H at an interstitial site in amorphous InGaZnO4 formed by cooling at 270 K/ps, simulation cell of 168 atoms, sample ID 7 by HSE06 (relaxed in HSE06) (remark: a learned potential made the glass; the activation energy is too high, to judge by measurements) -> long-range E_m from the lowest-energy site in the +1 charge state 1.39 eV